{"compound": "thallium(I) selenide", "space_group": "P3̄m1", "method": "r2SCAN+SOC", "atomic volume [A^3/atom]": 33}
{"compound": "ZnHgTi₂O₆", "space_group": "R3", "system": "uniaxial strain ∥ [0001]: -1.2%", "method": "HSEsol", "theoretical energy gap [eV]": 3.9}
{"compound": "Sc4AgAl3", "space_group": "Pmmm", "method": "DFT-LDA", "atomic volume [A^3/atom]": 18}
{"compound": "La₂Y₂GePTe₂", "space_group": "P2/m", "method": "PET-OMat-S (machine-learned potential)", "Voigt–Reuss–Hill shear modulus [GPa]": 35.05, "Hill Young's modulus EH [GPa]": 88.09, "highest Gamma-point phonon wavenumber of the calculated cell [1/cm]": 253.8, "ΔE_mix vs. P2/m La₄GePTe₂ and P2/m Y₄GePTe₂ [meV atom⁻¹]": 21.62, "ν_VRH": 0.257, "aggregate compressional wave velocity VP [km/s]": 4.312}
{"compound": "Y₂NiSi", "space_group": "Amm2", "method": "hybrid DFT (HSE06)", "bulk modulus B [GPa]": 79}
{"compound": "CuHg2InSe4", "space_group": "I-4", "system": "+1% biaxial strain in the (001) plane", "method": "DFT (r2SCAN)", "lattice constant a [angstrom]": 6.080, "unit-cell parameter c [angstrom]": 11.72, "crystallographic density Dx [g/cm3]": 6.862, "mean distance to the closest neighbouring atom [angstrom]": 2.509, "distance from mercury to the closest atom in its first coordination shell [angstrom]": 2.695, "longest Hg–X distance (X = first-shell neighbor) [angstrom]": 2.696}
{"compound": "Y2PtAg", "space_group": "P4/mmm", "method": "DFT (r2SCAN)", "intrinsic resistivity at 300 K [μΩ cm]": 21}
{"compound": "Ca₂CuB", "space_group": "R3m", "method": "DFT (PBEsol)", "atomic volume [A^3/atom]": 22}
{"compound": "ordered Sr₀.₂₅Ba₀.₇₅S", "space_group": "R3̄m", "system": "lattice fixed to that of SrPb₃S₄", "method": "hybrid DFT (HSE06)", "theoretical minimum direct band gap [eV]": 2.936}
{"compound": "tantalum phosphide", "space_group": "I4₁md", "system": "(001)-plane biaxial strain: -1.6%", "method": "DFT (PBEsol)", "frequency of the lowest Γ-point optical mode (negative values denote imaginary frequencies) [1/cm]": 145.2}
{"compound": "CaCdZn2S4", "space_group": "Amm2", "method": "DFT (PBEsol)", "effective mass of electrons [m_0]": 0.17}
{"compound": "CoPtSi₂", "space_group": "Pmc2₁", "method": "DFT (PBEsol)", "frequency of the lowest Γ-point optical mode (negative values denote imaginary frequencies) [1/cm]": 92.27, "electron-phonon coupling constant λ": 0.285, "electron mean free path (EMFP) at 300 K [nm]": 7.947}
{"compound": "Mg₃ZnN", "space_group": "Pm3̄m", "method": "hybrid DFT (HSE06)", "remark": "doubtful: it includes the strain energy of another functional's geometry", "formation enthalpy [eV atom⁻¹]": -0.3}
{"compound": "IrNiSn₄", "space_group": "R3̄m", "method": "hybrid DFT (HSE06)", "theoretical energy gap [eV]": 0.0}
{"compound": "KNa₂BN₂", "space_group": "I4/mmm", "method": "PET-MAD-S 1.6 (machine-learned potential)", "formation enthalpy [eV atom⁻¹]": -0.7}
{"compound": "Mn₄Pd₄Ge", "space_group": "I4/mmm", "method": "PET-OMat-S (machine-learned potential)", "remark": "not the ground state", "formation enthalpy [eV atom⁻¹]": -0.1}